{"compound": "Ir2ZnB2", "space_group": "I4/mmm", "system": "-3.6% biaxial strain in the (001) plane", "method": "PBE", "mean in-plane stress, positive in tension [GPa]": -9.655}
{"compound": "SnGeSTe", "space_group": "R3m", "system": "-3.6% biaxial strain in the (0001) plane, other dimensions held", "method": "PBEsol", "mean in-plane stress, positive in tension [GPa]": -5.225}
{"compound": "GePbCSn", "space_group": "#115", "system": "ε_biax = -1.6% in the (001) plane", "method": "PBE", "mean in-plane stress, positive in tension [GPa]": -1.231}
{"compound": "InCu₂ScO₄", "space_group": "#164", "system": "(0001) biaxial strain, ε∥ = +3%, ε⊥ = 0", "method": "PBEsol", "remark": "doubtful", "mean in-plane stress, positive in tension [GPa]": 7.195}